First-principles data

crystal  system  method  remark  result
clean TiN(100) surface  RuO4 adsorbed on a full inhibitor layer of 1-hexyne (bound by BuCCH → C6H9* + ½ H2; 5.6 per nm²), simulation cell cross-section 1.78 nm²  optB88-vdW//r2SCAN+rVV10  not checked against measurements; it binds more strongly between the inhibitors; its electronic state is in doubt; the adsorbed precursor is ionized, so this holds only at about one per cell  molecular adsorption energy (negative if bound) -0.85 eV
bare Cu(111)  reaction HfCp(OMe)3 → Hf(OMe)3* + C5H5* (HfCp(OMe)3 = (cyclopentadienyl)trimethoxohafnium) at a full inhibitor layer of aniline (bound by aniline → C6H6N* + ½ H2; 5.4 per nm²), less one molecule per cell,, 1.48 nm² cell  optB88-vdW//r2SCAN+rVV10  not checked against measurements; from a constrained structure, not a true saddle; the top may be a constrained point on the way into the layer  transition-state energy (relative to the separated reactants) 1.27 eV; shift of the transition-state energy by the inhibitor (inhibited less uninhibited surface, each at its best site) 1.49 eV